* VWS2Se2 (space group P3m1), biaxial ε_∥ = +2%, (0001) plane: PBE+D3(BJ) out-of-plane strain ε_⊥ for the (0001) orientation -0.727 %
* In6AsSb5 (space group P3m1), biaxial ε_∥ = +1%, (0001) plane: r²SCAN out-of-plane strain ε_⊥ for the (0001) orientation -0.696 %
* Se (space group P3121), -1.5% biaxial strain in the (0001) plane: PBE+D3(BJ) out-of-plane strain ε_⊥ for the (0001) orientation 0.852 %
* ordered Ta0.5Nb0.5C (space group P-6), biaxial ε_∥ = +2.4%, (0001) plane: PBEsol out-of-plane strain ε_⊥ for the (0001) orientation -1.977 %
* Mo3Ti2HfN6 (space group P3m1), biaxial ε_∥ = -0.8%, (0001) plane: r²SCAN out-of-plane strain ε_⊥ for the (0001) orientation 0.486 %
* ordered NbMoS2.5Se1.5 (space group P3m1), biaxial ε_∥ = +1.6%, (0001) plane: r2SCAN+D3(BJ) out-of-plane strain ε_⊥ for the (0001) orientation -0.511 %
* AlSc2Y3N6 (space group P3m1), biaxial ε_∥ = -3%, (0001) plane: PBE out-of-plane strain ε_⊥ for the (0001) orientation 1.367 %
* 24R-SiC (space group R3m), biaxial ε_∥ = +2.4%, (0001) plane: LDA out-of-plane strain ε_⊥ for the (0001) orientation -0.484 %
* TiPdGe (space group P-62m), -1% biaxial strain in the (0001) plane: PBEsol out-of-plane strain ε_⊥ for the (0001) orientation 1.355 %
* MoSeTe (space group P-6m2), biaxial ε_∥ = -1%, (0001) plane: rev-vdW-DF2 out-of-plane strain ε_⊥ for the (0001) orientation 0.523 %
* AlGaO3 (space group R3c), biaxial ε_∥ = -1.6%, (0001) plane: PBE out-of-plane strain ε_⊥ for the (0001) orientation 0.959 %
* ordered Sn0.5Si0.5O2 (space group P63), biaxial ε_∥ = -3%, (0001) plane: PBE out-of-plane strain ε_⊥ for the (0001) orientation 1.190 %
* ZnS (space group P63mc), biaxial ε_∥ = -1%, (0001) plane: PBEsol out-of-plane strain ε_⊥ for the (0001) orientation 0.663 %
* Sc2Ge2Te5 (space group P-3m1), biaxial ε_∥ = +1.2%, (0001) plane: rev-vdW-DF2 out-of-plane strain ε_⊥ for the (0001) orientation -0.856 %
* ordered MoSe0.5Te1.5 (space group P3m1), biaxial ε_∥ = +1.2%, (0001) plane: rev-vdW-DF2 out-of-plane strain ε_⊥ for the (0001) orientation -0.596 %
* ordered SnS1.5Se0.5 (space group P3m1), biaxial ε_∥ = -1.2%, (0001) plane: PBE+D3(BJ) out-of-plane strain ε_⊥ for the (0001) orientation 0.905 %
* WTaS2Se2 (space group P3m1), biaxial ε_∥ = -1.2%, (0001) plane: r2SCAN+D3(BJ) out-of-plane strain ε_⊥ for the (0001) orientation 0.391 %
* Si2CGe (space group R3m), biaxial ε_∥ = +4.5%, (0001) plane: PBE out-of-plane strain ε_⊥ for the (0001) orientation -1.430 %
* Al2Ni2CoTi (space group P3m1), biaxial ε_∥ = +3%, (0001) plane: PBE out-of-plane strain ε_⊥ for the (0001) orientation -1.574 %
* SbTaSe4 (space group P-6m2), biaxial ε_∥ = -2%, (0001) plane: PBE+D3(BJ) out-of-plane strain ε_⊥ for the (0001) orientation 0.787 %
* RuCr2PdP4 (space group P-3m1), biaxial ε_∥ = -1.2%, (0001) plane: PBE out-of-plane strain ε_⊥ for the (0001) orientation 1.644 %
* klockmannite CuSe (space group P63/mmc), biaxial ε_∥ = -1.6%, (0001) plane: PBEsol out-of-plane strain ε_⊥ for the (0001) orientation 0.746 %
* SnZrSe4 (space group P-3m1), biaxial ε_∥ = -1%, (0001) plane: r2SCAN+D3(BJ) out-of-plane strain ε_⊥ for the (0001) orientation 0.593 %
* 2H-WSe2 (space group P63/mmc), +1.2% biaxial strain in the (0001) plane: PBE+D3(BJ) out-of-plane strain ε_⊥ for the (0001) orientation -0.457 %